DFT results

rev-vdW-DF2 run on bare hexagonal La2O3(0001), ordered monolayer of the sulfonic acid C18H38O3S (R-SO3H → RSO3* + H*, R = octadecyl, H* on a surface anion), 2.99 molecules per nm², 2 per cell (remark: this kind of calculation missed its lab check; such tilts were far too large; includes a rearrangement of the surface) finished: average tilt of the tails away from the perpendicular to the surface = 59 °
rev-vdW-DF2 run on unpassivated (110) face of rutile-structured GeO₂, ordered monolayer of the thiol C8H18S (R-SH → RS* + H*, R = octyl, H* on a surface anion), grafting density 3.74 molecules/nm², 2 per simulation cell (remark: this kind of calculation missed its lab check; sensitive to the slab's thickness; such tilts were far too large) finished: average tilt of the tails away from the perpendicular to the surface = 51 °